Calculated properties

When the reactant-side complex (gas-phase ligand exchange, CuI + Al(CH3)2Cl → CuCl + Al(CH3)2I) (2S+1 = 1) is calculated with ωB97X-D3(BJ), the scissile Cu–I bond distance is 2.44 Å, the MBO(Cu–I) for the bond broken during the reaction is 0.78, the scissile Al–Cl bond distance is 2.12 Å, the MBO(Al–Cl) for the bond broken during the reaction is 1.14, the distance between the Cu and Cl atoms that become bonded in the reaction is 3.70 Å and the Mayer bond order of the new Cu–Cl bond made by the reaction is 0.00.
When the gas-phase protolysis Cu(hfac)(vtms) + HI → Cu(vtms)I + Hhfac (Hhfac: hexafluoroacetylacetone (enol), hfac: hexafluoroacetylacetonate, vtms: vinyltrimethylsilane, SiC5H12) is calculated with ωB97X-D3(BJ), the length of the newly formed Cu–I bond in the first product is 2.39 Å, the MBO(Cu–I) for the new bond in the first product is 1.03, the Hirshfeld stockholder charge on the first product's copper atom is 0.32 e, the H-O bond length in the second product (bond formed by the reaction) is 0.99 Å and the second-product Mayer bond order for the newly created H–O bond is 0.88.